DFT (PBEsol) gives the (100) facet of tetragonal Fe3Pt in I4/mmm, tetragonal (7.3 Å film) an average distance from each atom to its closest neighbor of 2.502 Å, a film thickness (nucleus to nucleus) of 5.595 Å and a minimum atomic pair distance r_min of 2.465 Å. DFT (r2SCAN) gives the (11-20) facet of hexagonal C40 TiSi2 (3.9 Å film) an average distance from each atom to its closest neighbor of 2.493 Å, a film thickness (nucleus to nucleus) of 2.439 Å and a minimum atomic pair distance r_min of 2.416 Å.